According to GGA-PBEsol, Bi replacing Sn (Bi(Sn)) (site 2 of 3) in Sn8IrLa2 in #65 (1 in every 24 substituted) has an electronic DOS in a window of about ±0.4 eV centered on the Fermi energy of 0.462 states/eV per atom.
According to TM, Re replacing W (Re(W)) in Ti3WC4 in #139 (1 in every 4 substituted) has an electronic DOS in a window of about ±0.4 eV centered on the Fermi energy of 0.284 states/eV per atom.
At the vdW-DF2 level, Al3ZnTi2 in #194 shows an electronic DOS in a window of about ±0.4 eV centered on the Fermi energy of 0.700 states/eV per atom.
At the MVS level, Ti2ZrHfN4 in #166 shows an electronic DOS in a window of about ±0.4 eV centered on the Fermi energy of 0.380 states/eV per atom.